Calculated properties

## CdCuF4 [P4/mmm]
DFT-LDA results
remark: not the ground state
largest spin moment on one atom: 0.629 μB

## Li3Co4NbO8 [C2/m]
PBE+U results
largest spin moment on one atom: 2.690 μB

## VNi3Te8, sheet, biaxial in-plane strain ε = +2.25%
HSE results
largest spin moment on one atom: 1.929 μB

## Rb4CaNi3F12 [R-3m]
r²SCAN results
largest spin moment on one atom: 1.760 μB

## FeNi3Si2O8 [No. 26]
PBE+U results
largest spin moment on one atom: 3.750 μB

## Be2Gd2O5 [No. 15]
PBE+U results
largest spin moment on one atom: 6.840 μB

## MnNiCl2Br2 [No. 12]
r2SCAN0 results
largest spin moment on one atom: 4.536 μB

## MnBiS2Cl [No. 12]
GGA-PBEsol results
largest spin moment on one atom: 4.252 μB